DFT results

YMn2Ga2 (I4/mmm) | DFT-HSE06 (remark: not the ground state; without LO-TO splitting) | highest optical phonon frequency at Γ: 217 cm^-1